First-principles data

MACE-MPA-0 (machine-learned potential) gives neutral antisite W on the Nb sublattice (WNb) in NbWS4 [P-6m2] (relative to the pure elements, supercell of 24 atoms) (remark: doubtful: it includes the strain energy of another functional's geometry) a formation energy of 0.32 eV.